Simulation summary

| formula | symmetry | case | theory | formation energy of a 5 nm nanoparticle (slabs relaxed with an MLIP only) [eV/atom] |
|---|---|---|---|---|
| Li3U3Sb4 | I-43d | face: (1 0 0) | r2SCAN, with faces that PET-OMat relaxed and DFT didn't | -0.446 |